## dissociation of an isolated RhClBr2 molecule into RhBr2 and Cl⁻ upon capture of a free electron
CCSD(T)//ωB97X-D3(BJ) results
remark: not checked against measurements; a ground state's spin is unsure
thermochemical threshold energy at 0 K: -1.25 eV

## the gas-phase dissociative ionization e⁻ + BiF4 → BiF3⁺ + F + 2 e⁻
PBE0-D3(BJ)//ωB97X-D3(BJ) results
remark: not checked against measurements
thermochemical threshold energy at 0 K: 13.36 eV

## gas-phase ion-pair formation e⁻ + AlHPh → AlPh⁺ + H⁻ + e⁻
B2GP-PLYP-D3(BJ)//ωB97X-D3(BJ) results
remark: not checked against measurements
thermochemical threshold energy at 0 K: 8.91 eV

## gas-phase dissociative ionization e⁻ + SnMe2(NMe2) → SnMe(NMe2)⁺ + CH3 + 2 e⁻
ωB97M-V//ωB97X-D3(BJ) results
remark: not checked against measurements
thermochemical threshold energy at 0 K: 8.73 eV